Calculated properties

[HISS] Pb3CdSeTe3 (space group Amm2), (010) surface, 8.8 Å film: electron affinity = 3.45 eV
[HSE06+D3(BJ)] Ga6S6Te2Se (space group C2/m): density of states within about 0.4 eV of the Fermi level = 0.174 states/eV per atom
[r2SCAN+D3(BJ)-ATM] CuC4N2H4Cl2 (space group C2/m), 2D sheet, 3 layers thick: calculated band gap = 1.12 eV
[r²SCAN] Ti2TaMoCo8 (space group Pmm2), substitutional Mg impurity at the Ti site (Mg_{Ti}) (next to 12 Co, 2 Ta and 2 Ti), 1 in every 4 substituted (remark: doubtful): density of states within about 0.4 eV of the Fermi level = 0.973 states/eV per atom, spin polarisation near the Fermi level = -27.06 %, net spin moment of the cell = 24.03 μB, largest spin moment on one atom = 1.646 μB
[r²SCAN] InSb2O4Br (space group P4/mmm), neutral Br vacancy, 32-atom cell, from the pure elements: formation energy = 2.76 eV
[r²SCAN] V3RhAu (space group I4mm), Co substituting for Rh, 1 in 5: lattice constant a = 3.034 Å, lattice constant c = 15.26 Å, mean distance from the doped site to its 13 nearest neighbours = 2.766 Å, change in volume per atom = -1.108 %
[r2SCAN+D3(BJ)] AuPS2 (space group Pm), 2D sheet, 1 ML (remark: doubtful): ionization potential = 4.99 eV
[PET-MAD-S 1.6 (machine-learned potential)] ZrPtPd2 (space group Cmcm) (remark: without LO-TO splitting): highest zone-center phonon = 185 cm-1
[r2SCAN+SOC] W2Ga2Al7 (space group C2/m), (010) surface, 12.2 Å film: density of states within about 0.2 eV of the Fermi level = 0.475 states/eV per atom
[r²SCAN] RbAg2AuSe2 (space group C2/m): volume = 30.7 Å³/atom
[HSE12s+SOC] NbCu2 (space group P6/mmm): density of states within about 0.2 eV of the Fermi level = 0.225 states/eV per atom, mean Fermi velocity = 6.262 10⁵ m/s
[vdW-DF3-opt2] Zr2RuGa3 (space group P63/mmc), (10-10) surface, 13.5 Å film (remark: doubtful: it includes the strain energy of another functional's geometry): surface energy = 1.69 J/m2
[r²SCAN] MnRh2Sb (space group I4/mmm): lattice constant a = 4.160 Å, lattice constant c = 7.071 Å, density = 10.38 g/cm³, mean distance to the nearest neighbour = 2.730 Å, shortest distance between two atoms = 2.730 Å
[r²SCAN] LaPdZnGe2 (space group I-4m2), substitutional Ni impurity at the Zn site (Ni_{Zn}), 1 in every 5 substituted: substitution energy = -0.05 eV
[HSE06+D3(BJ)] Hf3ZrS5Te3 (space group P3m1): density of states within about 0.4 eV of the Fermi level = 0.145 states/eV per atom
[PBEsol] TiPd2SiGe (space group I4mm): volume = 15.5 Å³/atom
[LDA] (010) Hg2Zn2STe3 surface (space group Cm), 10.8 Å thick layer (remark: doubtful: it includes the strain energy of another functional's geometry): surface energy = 0.27 J/m2
[PBEsol+SOC] ThS2 (space group Fm-3m), (111) surface, 11.4 Å film: surface energy = 0.55 J/m2
[PBEsol+SOC] (11-20) BaNi3 surface (space group R-3m), 6.1 Å thick layer: density of states within about 0.2 eV of the Fermi level = 1.306 states/eV per atom, largest spin moment on one atom = 0.526 μB, largest orbital moment on one atom, in size = 0.063 μB
[r²SCAN] HfTa3N6 (space group P21/m), neutral vacant Ta site (Va_{Ta}) (site 3 of 3), 40-atom host supercell: mean outward shift of the defect site's first shell of neighbours = 0.127 Å, largest shift of a host atom = 0.315 Å
[PBEsol] GaBiTe2 (space group R-3m): calculated band gap = 0.00 eV
[PBEsol] Ca2Sc2AlSe6 (space group C2/m): density of states within about 0.4 eV of the Fermi level = 0.344 states/eV per atom, shear modulus (Hill average) = 34.00 GPa, Young's modulus (Hill average) = 83.42 GPa, highest zone-centre vibration of the computed cell = 294.8 cm⁻¹, energy of mixing from Ca2Sc3Se6 and Ca2Al3Se6 in the C2/m structure = 7.518 meV/atom, Poisson's ratio (Hill average) = 0.227
[PBEsol] (001) Y2HfO5 surface (space group Cmcm), 5.4 Å thick layer: ionization potential = 4.05 eV
[CHGNet 0.3.0 (machine-learned potential)] (100) ReCr2O6 surface (space group P42/mnm), 9.0 Å thick layer: surface energy = 0.77 J/m2